Calculated properties

## Co at the Σ27 (115)[1-10] symmetric tilt grain boundary in fcc Cu, Cu-site substitution, solute areal density 1.0 nm⁻²
PBEsol results
remark: may depend on the cell's size; the solute's site lies off the boundary plane
Co impurity moment: 1.36 μ_B

## Σ5 (310)[001] symmetric tilt GB in CsCl-type NiAl with Co on Ni sites, solute coverage 1.29 atoms/nm²
LDA results
remark: the solute's site lies off the boundary plane; the functionals differ on the solute's moment
Co impurity moment: 0.00 μ_B

## cobalt at the (001) twist boundary (Σ5) of fcc rhodium, Rh-site substitution, solute areal density 2.77 nm⁻²
LDA results
Co impurity moment: 1.44 μ_B

## Co_Ru substitution at the Σ3 (111)[1-10] STGB in CsCl-type RuAl, solute coverage 6.49 atoms/nm²
PBEsol results
remark: the functionals differ on the solute's moment
Co impurity moment: 0.00 μ_B

## Co at the [0001]-tilt Σ7 (21-30) symmetric grain boundary in hcp Ru, Ru-site substitution, solute areal density 3.28 nm⁻²
r2SCAN results
remark: the functionals differ on the solute's moment
Co impurity moment: 1.67 μ_B

## Co substituting for Al at the (211) twin boundary in θ-CuAl2, solute coverage 2.71 atoms/nm²
LDA results
remark: may include another fault beside the boundary; the functionals differ on the solute's moment
Co impurity moment: 0.00 μ_B

## Co on the Si site at the (110) twin boundary in MnP-type NiSi, solute coverage 2.94 atoms/nm²
PBEsol results
Co impurity moment: 0.96 μ_B

## bcc W Σ9 (114)[1-10] symmetrical tilt grain boundary containing Co, W-site substitution, solute areal density 2.35 nm⁻²
PBEsol results
remark: the functionals differ on the solute's moment
Co impurity moment: 0.00 μ_B

## Co-decorated Σ11 (113)[1-10] STGB of FCC Ir, Ir-site substitution, solute areal density 8.16 nm⁻²
LDA results
Co impurity moment: 1.26 μ_B